{"formula": "SrCuGaSi2", "sg": "I-4m2", "case": "(100) surface, 8.5 Å film", "xc": "HSE06", "remark": "doubtful: it includes the strain energy of another functional's geometry", "surface energy σ [J/m2]": 0.82}
{"formula": "Mg4RhNi", "sg": "P4/mmm", "case": "(110) facet, 11.0 Å thin film", "xc": "HSEsol", "remark": "doubtful: it includes the strain energy of another functional's geometry", "surface energy σ [J/m2]": 1.35}
{"formula": "MgSc3Pd2", "sg": "P4/mmm", "case": "(110) facet, 4.7 Å thin film", "xc": "MACE-MPA-0 (machine-learned potential)", "surface energy σ [J/m2]": 1.02}
{"formula": "TiSnS4", "sg": "P2_1/c", "case": "(010) facet, 9.2 Å thin film", "xc": "HISS", "remark": "doubtful: it includes the strain energy of another functional's geometry", "surface energy σ [J/m2]": -0.41}
{"formula": "Ta2V2C3", "sg": "C2/m", "case": "(001) facet, 5.0 Å thin film", "xc": "HSE06", "remark": "doubtful: it includes the strain energy of another functional's geometry", "surface energy σ [J/m2]": 2.46}
{"formula": "AuCu2Zn", "sg": "I4/mmm", "case": "(100) surface, 3.8 Å film", "xc": "r2SCAN+SOC", "surface energy σ [J/m2]": 1.40}
{"formula": "MoCo5", "sg": "P-62m", "case": "(10-10) facet, 7.5 Å thin film", "xc": "vdW-DF2", "remark": "doubtful: it includes the strain energy of another functional's geometry", "surface energy σ [J/m2]": 2.17}
{"formula": "Ti5WCo4", "sg": "P4/mmm", "case": "(110) facet, 6.4 Å thin film", "xc": "r2SCAN+rVV10", "surface energy σ [J/m2]": 2.50}
{"formula": "NaGeP", "sg": "P6_3mc", "case": "(10-10) facet, 12.5 Å thin film", "xc": "r2SCAN", "surface energy σ [J/m2]": 0.89}
{"formula": "TiCoPtGa", "sg": "I-4m2", "case": "(100) facet, 7.7 Å thin film", "xc": "r2SCAN", "surface energy σ [J/m2]": 2.30}
{"formula": "CdZnSe2", "sg": "Pmn21", "case": "(100) surface, 6.2 Å film", "xc": "rev-vdW-DF2", "remark": "doubtful: it includes the strain energy of another functional's geometry", "surface energy σ [J/m2]": 0.40}
{"formula": "ordered MgSn0.5Si0.5As2", "sg": "I-4", "case": "(100) facet, 15.0 Å thin film", "xc": "r2SCAN", "surface energy σ [J/m2]": 0.86}